Computed values

Calculations on ordered In₀.₇₅Al₀.₂₅Sb (space group Amm2) with HISS yield a volume of 32.9 Å³ per atom.
Calculations on ordered Ge₀.₂₅Si₀.₇₅ (space group Cc) (uniaxial strain ε = -1.5% along [100]) with DFT (LDA) yield a density of states within about 0.2 eV of the Fermi level of 0.136 states/eV per atom.
With DFT-HSE06, we obtain for CsScGeBr₃Cl₃ (space group P1) (same cell size and shape as RbScGeBr₃Cl₃) a calculated band gap of 4.01 eV.
Calculations on Ga₄P₂AsSb (space group P3m1) (uniaxial strain ε = +1% along [11̄00]) with DFT-r2SCAN yield a lattice constant a of 4.026 Å, a lattice constant c of 13.21 Å, a density of 4.845 g/cm³, a mean distance to the nearest neighbour of 2.417 Å, a shortest distance from P to its first shell of neighbours of 2.359 Å and a longest distance from P to its first shell of neighbours of 2.438 Å.
With MACE-MPA-0 (machine-learned potential), we obtain for Ti₃MoIr₂ (space group Cmmm) (biaxially strained by -1% in the (001) plane) an energy relative to the unstrained cell of 2.871 meV/atom and a mean in-plane stress, positive in tension of -3.058 GPa.
Calculations on AlPS₂TeSe (space group P1) with PBEsol+D3(BJ) yield a calculated smallest direct gap of 1.395 eV.
Calculations on Ta₃NbTi₂C₆ (space group P3m1) with DFT-HSE06 yield an energy of formation of -0.86 eV per atom.
With DFT-PBEsol, we obtain for Lu₂ZrInO (space group P4/mmm) a volume of 18.8 Å³ per atom.
Calculations on ZrAgIn (space group P63/mmc) with DFT-HSE06 yield a calculated band gap of 0.00 eV.
Calculations on GaAl₃PSb₃ (space group R3m) with DFT-r2SCAN yield an energy of formation of -0.28 eV per atom.
Calculations on SiC (space group P3m1) (+3% (112̄0) biaxial strain, out-of-plane dimension fixed) with DFT-r2SCAN yield an energy relative to the unstrained cell of 33.03 meV/atom and a mean in-plane stress, positive in tension of 16.06 GPa.
With HISS, we obtain for Mo₂P₃ (space group P6̄m2) (biaxially strained by +2.25% in the (0001) plane) a calculated band gap of 0.00 eV.